{"formula": "calcite-type BO3V", "sg": "R-3c, No. 167", "xc": "r²SCAN+rVV10", "calculated min. direct gap [eV]": 0.40}
{"formula": "Be3F9KMg", "sg": "P-6, No. 174", "xc": "HSE06", "calculated min. direct gap [eV]": 9.24}
{"formula": "O4ScTa", "sg": "I-4m2, No. 119", "xc": "HSE06", "calculated min. direct gap [eV]": 4.56}
{"formula": "As2Cu2K3Na", "sg": "Pmm2, No. 25", "xc": "HSE06", "calculated min. direct gap [eV]": 1.19}
{"formula": "rhombohedral GaLaO3", "xc": "HSE06", "calculated min. direct gap [eV]": 5.60, "observed": "GaLaO3 (orthorhombic perovskite, Pnma): band gap = 4.4 eV"}
{"formula": "CdCsScTe3", "sg": "Cmcm, No. 63", "xc": "HSE06", "calculated min. direct gap [eV]": 1.85}
{"formula": "F4LiTl", "sg": "P3, No. 143", "xc": "HSE06", "calculated min. direct gap [eV]": 4.24}
{"formula": "BiCsF6Pb", "sg": "P-1, No. 2", "xc": "HSE06", "calculated min. direct gap [eV]": 5.82}